Computed values

Task: estimate the RPBE-D3//r2SCAN+rVV10 result for fluorinated α-Al2O3(0001) (15.3 bridging F/nm²) with adsorbed HfCl4 (coverage 0.73 × 10¹⁴ cm⁻², molecular state) (remark: not checked against measurements).
Answer: energy of adsorption, negative when adsorption is favorable -0.39 eV

Task: estimate the optB88-vdW//rev-vdW-DF2 result for H2 adsorbed on the Mo(110) surface with 1.7 preadsorbed Cp ligands per nm² (supercell area of 1.75 nm²) (remark: the same calculation in rev-vdW-DF2 missed its lab check on clean surfaces).
Answer: E_ad (negative = bound) -0.33 eV

Task: estimate the vdW-DF2 result for HfCp2Cl2 adsorbed on bare RuO2(110) (coverage 0.85 per nm², intact) (remark: the same calculation in r2SCAN+rVV10 missed its lab check; at best metastable, as a reacted form is lower in r2SCAN+rVV10).
Answer: energy of adsorption, negative when adsorption is favorable -1.71 eV

Q: What does optB88-vdW//rev-vdW-DF2 give for EtCpH adsorbed on Al-terminated RuAl(100) (EtCpH: 1-ethylcyclopentadiene) (remark: the same calculation in rev-vdW-DF2 missed its lab check)?
A: The E_ad (negative = bound) is -1.57 eV and the formation energy relative to CH4(g) and H2(g) is 5.51 eV.

Q: What does HSE06-D3//r2SCAN+rVV10 give for RuCpEt(CO)2 adsorbed on α-cristobalite SiO2(101) with 2.4 OSiMe3 and 2.4 OH per nm² (coverage 0.61 × 10¹⁴ cm⁻², molecular state) (remark: not checked against measurements; one of several forms of this termination)?
A: The energy of adsorption, negative when adsorption is favorable is -0.57 eV.

Task: estimate the rev-vdW-DF2 result for NbI4 adsorbate on NbSi2(10-12), Si-terminated (remark: this method missed its lab check; the surface itself rearranges).
Answer: E_ad (negative = bound) -4.17 eV and formation energy relative to Nb(s), HI(g) and H2(g) -6.57 eV

Q: What does vdW-DF2 give for HfCp2Cl2 adsorbed on Ru(0001), with a full layer of H in fcc hollows (coverage 0.99 × 10¹⁴ cm⁻², molecular state) (remark: not checked against measurements)?
A: The energy of adsorption, negative when adsorption is favorable is -0.61 eV.

Q: What does rev-vdW-DF2 give for (2,4-dimethylpentadienyl)(ethylcyclopentadienyl)ruthenium adsorbed on TiN(111), with a full layer of O in the places of the next N (coverage 1.08 per nm², intact) (remark: not checked against measurements; an idealized termination; a bond of the surface opens)?
A: The energy of adsorption, negative when adsorption is favorable is -1.25 eV.

Q: What does rev-vdW-DF2 give for SiH3Cl adsorbate on CoSi2(111), Si-terminated (remark: this method missed its lab check)?
A: The E_ad (negative = bound) is -0.29 eV and the formation energy relative to SiH4(g), HCl(g) and H2(g) is -1.05 eV.

Task: estimate the rev-vdW-DF2//r2SCAN+rVV10 result for clean beta-phase Si3N4(0001) substrate after HBr adsorption (coverage 0.67 × 10¹⁴ cm⁻², molecular state) (remark: not checked against measurements; the surface is metastable, as it has a lower form; at best metastable, as a reacted form is lower in r2SCAN+rVV10).
Answer: energy of adsorption, negative when adsorption is favorable -0.79 eV

Task: estimate the ωB97M-V//r2SCAN+rVV10 result for MeOH adsorbed on bare monoclinic WO3(001) (coverage 0.92 × 10¹⁴ cm⁻², molecular state).
Answer: energy of adsorption, negative when adsorption is favorable -1.34 eV

Q: What does rev-vdW-DF2 give for c-CH2CHCHCH2CHCHCHCH/Cu(111) (remark: this method missed its lab check)?
A: The E_ad (negative = bound) is -0.81 eV and the formation energy relative to CH4(g) and H2(g) is 8.64 eV.

Task: estimate the HSE06-D3//r2SCAN+rVV10 result for 1,2,4-triazole adsorbed on 4H-SiC(0001), with one OH on each top Si atom (coverage 1.02 × 10¹⁴ cm⁻², molecular state) (remark: not checked against measurements; an idealized termination).
Answer: energy of adsorption, negative when adsorption is favorable -0.59 eV

Q: What does rev-vdW-DF2//r2SCAN+rVV10 give for BH3 adsorbed on H-terminated Si(111), with one H on each top Si atom (coverage 0.87 × 10¹⁴ cm⁻², molecular state) (remark: not checked against measurements; counts from the monomer, though the vapour can be largely dimers)?
A: The energy of adsorption, negative when adsorption is favorable is -0.79 eV.

Q: What does RPBE-D3//r2SCAN+rVV10 give for H2O adsorbed on Ge(100)-(2×1), with one Cl on each dimer atom (coverage 0.78 per nm², intact) (remark: not checked against measurements)?
A: The energy of adsorption, negative when adsorption is favorable is -0.42 eV.

Task: estimate the r2SCAN+rVV10 result for SiH3(NiPr2) adsorption complex on hydroxylated wz-ZnO(10-10) (3.0 terminal OH/nm², 3.0 bridging OH/nm², 3.0 H2O/nm²) (coverage 0.75 × 10¹⁴ cm⁻², molecular state) (remark: not checked against measurements; at best metastable, as a reacted form is lower in r2SCAN+rVV10).
Answer: energy of adsorption, negative when adsorption is favorable -0.70 eV

Q: What does rev-vdW-DF2//r2SCAN+rVV10 give for MoO2Cl2 on AlN(0001) with 75% of top Al sites capped by NH2 and 25% by NH3 (coverage 1.00 × 10¹⁴ cm⁻², molecular state) (remark: not checked against measurements; the slab has an unscreened polarization field)?
A: The energy of adsorption, negative when adsorption is favorable is -0.44 eV.

Q: What does HSE06-D3//r2SCAN+rVV10 give for Co(CO)3(NO) on hydroxylated monoclinic ZrO2(-111) with 4.5 bridging OH per nm² (coverage 0.75 × 10¹⁴ cm⁻², molecular state) (remark: not checked against measurements)?
A: The energy of adsorption, negative when adsorption is favorable is -0.68 eV.

Q: What does rev-vdW-DF2 give for ZrCl4 adsorbed on bare Ir(111) (coverage 0.98 per nm², intact) (remark: the same calculation in r2SCAN+rVV10 missed its lab check)?
A: The energy of adsorption, negative when adsorption is favorable is -1.96 eV.

Task: estimate the optB88-vdW//rev-vdW-DF2 result for Ir(Me-amd)(CO)2 adsorbed on Si-terminated IrSi(011) (axes b < a < c) (Me-amd: N,N'-dimethylacetamidinate) (remark: the same calculation in rev-vdW-DF2 missed its lab check).
Answer: E_ad (negative = bound) -3.42 eV and formation energy w.r.t. Ir(s) + CH4(g) + NH3(g) + H2O(g) + H2(g) 5.32 eV

Q: What does HSE06-D3//r2SCAN+rVV10 give for ZrCl4 adsorbate on the (110) face of fluorinated rutile SnO2, 4.7 terminal F/nm² and 4.7 bridging F/nm² (coverage 0.78 × 10¹⁴ cm⁻², molecular state) (remark: not checked against measurements; partly dissociated, with a bond stretched by over 18%; depends on the slab's thickness; a bond of the surface opens)?
A: The energy of adsorption, negative when adsorption is favorable is -1.47 eV.

Q: What does r2SCAN+rVV10 give for GaMe3 adsorbed on bare rutile TiO2(110) (coverage 0.87 × 10¹⁴ cm⁻², molecular state) (remark: not checked against measurements; depends on the slab's thickness; at best metastable, as a reacted form is lower in r2SCAN+rVV10)?
A: The energy of adsorption, negative when adsorption is favorable is -0.89 eV.

Task: estimate the RPBE-D3//r2SCAN+rVV10 result for H adatom on clean MgO(100) (0.71 adsorbates per nm²) (remark: not checked against measurements).
Answer: energy of adsorption, negative when adsorption is favorable -0.72 eV and E(adsorbate/surface) − E(surface) − ½E(H2) 1.56 eV

Task: estimate the r2SCAN+rVV10//rev-vdW-DF2 result for atomic Cl adsorbed on Sc/Si-terminated ScSi(010) (axes c < a < b) (remark: the same calculation in rev-vdW-DF2 missed its lab check; the program warned about an electronic state).
Answer: E_ad (negative = bound) -4.96 eV and formation energy relative to HCl(g) and H2(g) -2.69 eV